First-principles data

SevenNet-0 (machine-learned potential) run on Mo₁₂Al₃Ir [Fm3̄, no. 202] finished: lowest zone-center optical phonon frequency (negative if imaginary) = 113.9 1/cm
SevenNet-0 (machine-learned potential) run on CaCuF6 [C2/m] finished: formation energy = -2.11 eV/atom
HISS run on ZnGaSnBi₃ [Imm2, no. 44] finished: volume per atom = 33.3 Å^3/atom
SOGGA run on InSbTe₂ [C2/m, no. 12] finished: lowest zone-center optical phonon frequency (negative if imaginary) = -38.31 1/cm